Calculated properties

Crystal & Space group & Case & Functional & Remark & ΔE$_f$ [eV] \\
\hline
Sb2SSeTe & P1 & neutral Te vacancy (site 1 of 3), 30-atom cell, from the pure elements & BEEF-vdW & doubtful: it includes the strain energy of another functional's geometry & 0.84 \\
Cu1 Ge1 Sr1 & P6$_3$/mmc, No. 194 & neutral native strontium interstitial, 24-atom host supercell, chemical potentials taken from the elemental phases & PBEsol+D3 & doubtful: it includes the strain energy of another functional's geometry & 2.04 \\